Calculated properties

* SrPtZn(100) slab (No. 129), film thickness 4.3 Å: r2SCAN average nearest-neighbor distance 2.690 Å, film thickness t from the outermost nuclear positions 2.604 Å, shortest interatomic distance d$_{min}$ 2.510 Å
* MoRh$_2$(100) slab (No. 62), film thickness 4.7 Å: r2SCAN+D3(BJ) workfunction 4.7 eV
* BaSrPdAl (No. 160), neutral Al on the Pd site (Al$_\text{Pd}$), 28 atoms per supercell: PBEsol average DOS within approximately ±0.4 eV of the Fermi level 0.902 states/eV per atom
* CrRh2 (I41/amd), (001) surface, 16.9 Å film: PBEsol specific surface energy 3.0 J m-2
* ScPd$_4$ZnIn$_2$ (No. 71): r2SCAN atomic volume 17 Å³/atom
* ZrTaAlC(10$\bar{1}$0) slab (No. 186), film thickness 5.5 Å: PBEsol workfunction 4.3 eV
* bismuth fluoride(100) slab (No. 62), film thickness 13.0 Å: r2SCAN specific surface energy 0.6 J m-2
* Pd$_2$GeO$_6$ (No. 12), free-standing 2D crystal, 1-layer slab: SevenNet-0+D3(BJ) (machine-learned potential) energy of cleavage 0.2 J m-2
* TiSSe (Cmc21): r2SCAN+D3(BJ)-ATM theoretical energy gap 0.0 eV
* LiSnBr$_3$(11$\bar{2}$0) slab (No. 161), film thickness 14.4 Å: HISS conduction band minimum below the vacuum level 3.4 eV
* RbKAuAs (Ama2), (110) surface, 9.7 Å film: vdW-DF3-opt1 conduction band minimum below the vacuum level 1.9 eV
* Sr2CdO3 (Immm): MACE-MPA-0 (machine-learned potential) bulk modulus K 92 GPa